Computed values

Task: estimate the DD-PBE0 on HSE06 geometries result for Be on Si's site next to interstitial O in 4H-SiC in P63mc (4H polytype, charge -1, spin 1/2, on the quasi-cubic site of Si, about Cs symmetry, nucleus: C with 4 Si at 1.86 to 1.90 Å, 2.83 Å from the atom with the most spin, mean of 2 alike).
Answer: ¹³C Fermi contact term a 17.4 MHz, dipolar ¹³C hyperfine coupling constant T (A∥ = a_iso + 2T) 2.98 MHz and N↑ − N↓ in the atom's Voronoi cell 0.028 electrons

Q: What does r2SCAN on HSE06 geometries give for substitutional platinum in cubic diamond (C) (charge +1, spin 1/2, about C3v symmetry, nucleus: C with 3 C at 1.50 Å and 1 Pt at 1.86 Å, with the most spin) (remark: in a test radical the isotropic part was over 25% off the all-electron value)?
A: The ¹³C Fermi contact term a is 82.0 MHz and the dipolar ¹³C hyperfine coupling constant T (A∥ = a_iso + 2T) is 47.6 MHz.